Computed values

According to PBE+D3, monoclinic InSe (space group C2/m) (+2.25% uniaxial strain along [010]) has a theoretical VBM–CBM gap of 0.66 eV. Measurements on unstrained InSe (phase not stated) find a band gap of 1.32 eV (0 K).